First-principles data

Crystal  Space group  Case  Functional  Remark  Result
carbon (C)  Fd-3m, #227  beryllium–germanium complex (BeC–GeC), S = 1/2 center, net charge -1, symmetry ~C3v  PBEsol on HSE06 geometries  -  spin population summed over all Be atoms 0.20 electrons; spin population summed over all C atoms 0.56 electrons; spin population summed over all Ge atoms 0.24 electrons
Al2O3/GaN(0001) stack  -  N atom (bonded to 4 Ga at 1.87 to 1.97 Å; 3.1 Å from the defect's centre; 1.7 Å into the GaN from the interface at the Ga face (0001) of GaN) at an N vacancy with added F (charge +2; 1.3 Å into the GaN from the interface at the Ga face (0001) of GaN) in a stack  r2SCAN ΔSCF on HSE06 geometries  atoms' shifts narrowly missed their lab check; one small model of the interface; the glass has partly ordered  N 1s binding energy minus its average over interior sites of the GaN without the defect 0.89 eV
6-layer stack of MoS2 in AbA BcB CaC AbA CaC BcB stacking  -  site letters run upward through the stack, cations lowercase and anions uppercase  r2SCAN+rVV10  -  a (fixed at the monolayer value) 3.171 Å; potential step ΔV (upper minus lower vacuum) -56.6 mV; P_2D (out of plane, positive upward) -0.501 pC/m
the reaction AlH2I* → AlH2* + I* on Al/Cu-terminated θ-CuAl2(101)  -  -  harmonic transition-state theory on RPBE//rev-vdW-DF2  the saddle has no imaginary mode on a rigid slab  200 °C forward rate constant, log10(k/s⁻¹) 10.7; 300 °C forward rate constant, log10(k/s⁻¹) 11.1; 400 °C forward rate constant, log10(k/s⁻¹) 11.4; log10 of the reverse rate coefficient in s⁻¹ per surface site at 300 °C, for unit coverages of the reacting species 10.4; log10 of the reaction probability per gas-surface collision at 300 °C 0.0
dissociation of adsorbed CH3CH2I into adsorbed C2H5 and I on Mo(110) at an EtCp precoverage of 2.3 nm⁻²  -  supercell area of 1.75 nm²  RPBE//rev-vdW-DF2  the barrier may be too high, as the path starts above the reactants' lowest state; the barrier may be too low, as DFT didn't follow the whole path  reverse barrier referenced to the products adsorbed separately 1.62 eV
amorphous GaZnO_x (Ga/Zn = 2/1)  -  O atom (bonded to 2 Ga and 1 Zn; 3.65 Å from the defect) at interstitial H (charge +1; as a hydroxyl; nearest metals Ga at 2.3 Å, Ga at 2.4 Å, Ga at 2.6 Å, Zn at 2.6 Å and Zn at 3.0 Å)  LAK on r2SCAN geometries  such values missed their lab check; a learned potential made the glass  ¹⁷O QCC (C_Q) 4.20 MHz
isolated slab with 6 metal-atom layers built from bulk antipolar Pbca HfO2 in the (001) orientation  -  clean surfaces, biaxial strain ε = -1.5%, indices of the 10.0 × 5.2 × 5.0 Å bulk cell  r2SCAN on r2SCAN+rVV10 geometries  not checked against measurements; it may have no barrier to the lower form; only metastable  surface energy (mean of both faces, relative to the equally strained crystal) 1.97 J/m^2; energy with respect to strain-free monoclinic bulk (P21/c) 592.7 meV per cation; magnitude of the vacuum-level step across the film 0.00 eV
amorphous GaZnO_x (Ga/Zn = 5/1)  -  O atom (bonded to 2 Ga; 3.14 Å from the defect) at an O vacancy holding one H (charge -1; as H on metal; the missing O was bonded to 3 Ga; nearest metals Ga at 1.6 Å, Ga at 1.7 Å, Ga at 2.1 Å, Ga at 3.2 Å and Ga at 3.6 Å)  r2SCAN meta-GGA  not checked against measurements; a learned potential made the glass; metals trap two of the electrons; without the cell's charged background, about 0.2 eV higher per unit of positive charge; with the core hole its sign may differ  initial-state oxygen 1s core-electron binding energy minus its mean value in the film without defects -0.46 eV; initial-state oxygen 1s core-electron binding energy minus that of the same atom without the defect 0.25 eV
gas-phase reaction MoH2Cp2 + Si(NH2)(OSiH3)3 → MoH2(NH2)Cp + Si(OSiH3)3(cyclo[CHCHCHCHCH])  -  second reactant: a molecular model of an amino group on oxide; surface modeled: silicon oxynitride  ωB97X-D3(BJ)  -  molar reaction entropy Δ_rS at T = 298 K and p = 1 bar 22.6 J/(mol K); ZPE contribution to the enthalpy of reaction -9.1 kJ/mol
gaseous TaF4(NCMe)  -  name: (acetonitrile)tetrafluorotantalum  ωB97M-V//ωB97X-D3(BJ)  not checked against measurements  adiabatic electron affinity (AEA) for forming the rearranged anion 2.87 eV
reaction CoCl2* + Si* → CoCl* + SiCl* on Co/Si-terminated CoSi(100) precovered with 13.7 Si per nm²  -  supercell area of 1.17 nm²  r2SCAN+rVV10//rev-vdW-DF2  the same calculation in rev-vdW-DF2 missed its lab check on clean surfaces' barriers; it may split as it lands; the surface itself rearranges; the barrier may be too high, as the path starts above the reactants' lowest state; a lower path, on which other bonds change too, may exist; the path may rise further; the barrier may be too low, as DFT didn't follow the whole path; only an estimate, as no saddle converged; the slab's lower magnetic state isn't used  transition-state energy relative to the separately adsorbed reactants 1.46 eV
cubic diindium trioxide  -  nitrogen substituting for oxygen (NO), spin magnetic moments of 1 and 0 μB in charge states +2 and +1, respectively  HISS  one charge is never the lowest (negative U); such values missed their lab check  vertical photoionization energy for electron emission from charge state +1 2.82 eV
polar Pca2_1 Hf0.5Zr0.5O2(111) slab between the (0001) faces of two ruthenium electrodes shorted together  -  6 cation planes thick, ordered alloy, hcp Ru strained to fit the film, abrupt single-domain model, polarization counted from cubic fluorite, with Mo in place of all the outermost cations and 1 O added for each outermost cation at its top interface, polarized toward the top interface  r2SCAN+rVV10  not checked against measurements; the film became distorted at an interface  P_z(film center)/P_z(bulk) 132 %
polar orthorhombic (Pca21) Hf0.5Zr0.5O2 with Be on 3.12% of the cation sites and compensating vacancies on 1.56% of the O sites  -  (001) film at 0% biaxial strain, one quasi-random Zr16Hf15BeO63 cell, uniform polarization reversal with the polar and spacer layers swapping roles  r2SCAN meta-GGA  not checked against measurements  relative energy of the reversed state (initial state = 0, dopants not redistributed) 4.4 meV per formula unit; half the switched polarization along c 45.6 μC/cm2
Ni(CH2CHCH2)2 adsorbed on Si-terminated NiSi2(111) precovered with 5.2 CH2CHCH2 per nm²  -  1.15 nm² cell  r2SCAN+rVV10//rev-vdW-DF2  the same calculation in rev-vdW-DF2 missed its lab check on clean surfaces; the surface itself rearranges; it may split as it lands; the layer has a lower arrangement that the search missed; the search may have missed a lower arrangement of the layer  ΔE_ads (negative for stable adsorption) -0.63 eV
the gas-phase reaction Hf(CH3O)(MeCp)2(CH3) + SiH3NHSiH3 → Hf(N(SiH3)2)(CH3O)(MeCp)2 + CH4  -  second reactant: a molecular model of an imide bridge; surface modeled: silicon nitride  ωB97M-V//ωB97X-D3(BJ)  -  Eckart κ(T) for the highest transition state at T = 100 °C 2.2; Eckart κ(T) for the highest transition state at T = 200 °C 1.6; Eckart κ(T) for the highest transition state at T = 300 °C 1.4
As vacancy with added O near the interface of Al2O3 on GaAs(001) terminated by arsenic  -  at a depth of 0.7 Å in GaAs, measured from interface 1 between its upper As-terminated (001) face and Al2O3  HISS  one site in one model; includes a wider rearrangement of the stack; the defect moves or rebonds away from this site; not checked against measurements  ΔE(passivation) with O2 molecules as the source or sink of atoms, for ε_F at midgap in GaAs (negative values exothermic) -5.17 eV; passivation reaction energy (negative if exothermic) from H2O, releasing H2 (Fermi level at mid-gap of GaAs) -2.41 eV
SiBrI3* decomposition to SiI3* + Br* on the Si termination of C49-TiSi2(021) in the a < c < b cell setting  -  -  rev-vdW-DF2  not checked against measurements; the surface itself rearranges; an adsorbate has partly split  energy change of the surface reaction, each species adsorbed on its own -1.82 eV
the aqueous oxidation of the Si-H bond of SiH(SiH3)F-H (a cluster model of silicon) by peracetic acid  -  3 further explicit waters, etchant at 1 mol/L, multistep oxidation  ωB97M-V/SMD//B3LYP-D4  this method missed its lab check  electronic energy of the pre-reaction complex with respect to the separated reactants -29.6 kJ/mol; E_el(TS1) − E_el(separated reactants) for Si–O bond formation with H transfer -10.0 kJ/mol; electronic energy of INT (adduct) relative to infinitely separated reactants -15.6 kJ/mol; ΔE(TS2) relative to separated reactants, H-O formation with Si-H and O-O cleavage and H transfer 41.0 kJ/mol; product complex (PC) electronic energy relative to infinitely separated reactants -486.1 kJ/mol
aqueous-phase oxidation of SiH2(GeH3)-GeH3 (a cluster representing SiGe) at the Si-Ge bond by the HO2⁻ ion  -  stepwise oxidation mechanism, 4 additional explicit waters, etchant concentration 1 mol/L  ωB97M-V/SMD//B3LYP-D4  this method missed its lab check; the change with temperature is unreliable; ωB97M-V's barriers for Ge and SiGe are far above those from measured etch rates  Gibbs free energy barrier at 80 °C (largest rise from the reactants or any preceding minimum) 59.2 kJ/mol; log₁₀(k_TST/s⁻¹) per bond (80 °C, [etchant] = 1 M) 4.1
a-Ta2O5 surface, OH coverage 4.7 nm⁻²  -  reaction O-H* + O-AlCl2* → (O)2AlCl* + HCl (later ligand exchange; following O-H* + AlCl3 → O-AlCl2* + HCl; the grafted Al is bonded to one O and two OH of the surface), 1.27 nm² supercell  r2SCAN+rVV10  one patch of a glass that a learned potential made  zero-point energy difference between transition state and initial state -0.13 eV; ΔZPE of reaction (to separated products) -0.14 eV
O vacancy with added 2 H near the interface of SiO2 on Si0.5Ge0.5(001) strained to Si  -  0.3 angstroms inside the Si0.5Ge0.5 from interface 1  HSE06 hybrid DFT  one site in one model; not checked against measurements  energy released on binding 2 free H atoms at constant charge 0 4.99 eV; binding energy w.r.t. 2 gas-phase H atoms (positive when bound), Fermi level at the valence band edge of Si0.5Ge0.5 4.99 eV; E_b(2 H), free-atom reference, positive if bound, E_F = E_VBM + E_g/2 of Si0.5Ge0.5 4.99 eV; energy gained on binding 2 isolated hydrogen atoms, Fermi level at the CBM of Si0.5Ge0.5 4.99 eV
hafnium(III) nitride (HfN)  Fm-3m, #225  bound Br–vacancy pair, with the vacancy on the Hf site,, Br adjacent to 6 N and 4 Hf, including the cost of creating the Hf vacancy, relative to gas-phase Br2 and pure hafnium  RPBE on rescaled r2SCAN geometries  not checked against measurements  energy of solution ΔE_sol (ZPE not included) 6.34 eV; solution energy with zero-point vibrational energy (ZPVE) evaluated at the r2SCAN level 6.37 eV
Ga_Si near the interface of the SiO2-capped polar faces of Al0.25Ga0.75N  -  interface 2 between Al0.25Ga0.75N (N face, (000-1)) and amorphous SiO2, 2.0 Å into the SiO2, mixed site with 1 N and 3 O neighbours  TASK  one site in one model; shallow levels aren't counted  equilibrium charge state with E_F = E_VBM of Al0.25Ga0.75N 0.00 e; thermodynamically stable charge state at E_F = E_CBM in Al0.25Ga0.75N -1 e
c-elemental silicon  -  germanium–chlorine complex (Ge(Si)–Cl(i)), spin magnetic moments of 0 and 1 μB in charge states +1 and 0, respectively  HISS  the pair isn't bound at some charges; such values missed their lab check  Franck–Condon shift d_FC in charge state +1, from the geometry of charge state 0 0.25 eV; Huang–Rhys factor S for relaxation in charge state +1 from the geometry of charge state 0 17; effective phonon frequency ħΩ for charge state +1 in the +1/0 configuration coordinate diagram 15 meV; effective phonon frequency ħΩ for charge state 0 in the +1/0 configuration coordinate diagram 11 meV; emission linewidth at 0 K for hole capture by the 0 charge state 0.13 eV
ZB indium monophosphide  -  beryllium–oxygen complex (BeIn–OP), charge 0, atom: In with 1 O at 2.18 Å and 3 P at 2.56 to 2.58 Å, 2.2 Å from the defect  r2SCAN ΔSCF  such values missed their lab check, which had only other elements; one k-point can split like atoms by about 0.3 eV  ΔBE(In 3d) vs. defect-free bulk 0.24 eV; initial-state term of ΔE_B(In 3d) (defective minus perfect crystal) 0.09 eV; final-state contribution to the In 3d core-level shift relative to the perfect crystal 0.15 eV
hafnium zirconate (HfZrO4)  Pc, #7  carbon–nitrogen complex (CO–NO), polar orthorhombic phase, Hf and Zr in alternate (001) planes, charge 0, spin 1/2, on the O site with 2 Hf and 2 Zr at a mean 2.19 Å and the O site with 2 Hf and 2 Zr at a mean 2.19 Å, about C1 symmetry, nucleus: Hf with 6 O at 2.07 to 2.22 Å and 1 C at 2.38 Å, 2.38 Å from the atom with the most spin  r2SCAN on HSE06 geometries  the isotropic part lacks core polarization  ¹⁷⁷Hf isotropic hyperfine parameter a_iso 58.4 MHz; ¹⁷⁷Hf anisotropic hyperfine parameter b (A∥ = a + 2b) 4.78 MHz
protonolysis reaction Ta(CH3O)2F3(g) + CH3OH(g) → Ta(CH3O)3F2(g) + HF(g)  -  -  CCSD(T)//ωB97X-D3(BJ)  the same calculation in ωB97M-V missed its lab check on transition metals' reaction enthalpies  enthalpy of reaction at 298 K 20.7 kJ/mol
indium gallium zinc oxide (InGaZnO4)  P2/m, #10  tungsten–zinc complex (WIn–ZnGa), Ga and Zn ordered in rows, charge +1, spin 1/2, on the In site with 6 O at a mean 2.19 Å, about C1 symmetry, nucleus: Ga with 5 O at 1.84 to 2.12 Å, 3.63 Å from the atom with the most spin  r2SCAN on HSE06 geometries  -  nuclear quadrupole coupling constant (NQCC) of gallium-69 27.5 MHz; Voronoi atomic spin population ρ 0.004 electrons
amorphous InZnO_x (In/Zn = 5/1)  -  Zn atom (bonded to 4 O; 2.70 Å from the defect) at an O vacancy holding one H (charge -1; as H on metal; the missing O was bonded to 3 In; nearest metals In at 1.7 Å, In at 1.9 Å, In at 2.3 Å, Zn at 3.0 Å and In at 3.8 Å)  LAK on r2SCAN geometries  such values missed their lab check; a learned potential made the glass; it may ionize in a larger cell; metals trap two of the electrons, and in HSE06 such forms are almost never as stable as charge +1  ⁶⁷Zn quadrupolar coupling constant C_Q -22.8 MHz
α-cristobalite SiO2(101) with 4.9 single silanols per nm²  -  band of the Si-O stretch of OH bonded to Hf and Si (one mode per cell) at the reacting site before the step O-Hf(NEtMe)(OH)2* + H2O → O-Hf(OH)3* + HNEtMe (earlier: Hf(NEtMe)4 binds at O-H and loses NEtMe as HNEtMe, then H2O replaces the grafted group's NEtMe with OH, releasing HNEtMe (twice)), 1.6 nm² cell  r2SCAN+rVV10  not checked against measurements  IR intensity per cell with the field normal to the surface 77 km/mol
dissociation of adsorbed CH2NH2 into adsorbed CHNH2 and H on Ni/Si-terminated NiSi(010) (b < a < c setting)  -  -  harmonic transition-state theory on RPBE//rev-vdW-DF2  -  200 °C forward rate constant, log10(k/s⁻¹) 1.6; 300 °C forward rate constant, log10(k/s⁻¹) 3.8; 400 °C forward rate constant, log10(k/s⁻¹) 5.4; log10 of the reverse rate coefficient in s⁻¹ per surface site at 300 °C, for unit coverages of the reacting species 5.9